DFT results

Task: estimate the r2SCAN result for Mn5FePt2Ni8 in P-1 (-3% biaxial strain in the (001) plane, other dimensions held).
Answer: density of states within about 0.4 eV of the Fermi level 0.539 states/eV per atom, spin polarisation near the Fermi level -31.23 % and largest spin moment on one atom 3.681 μB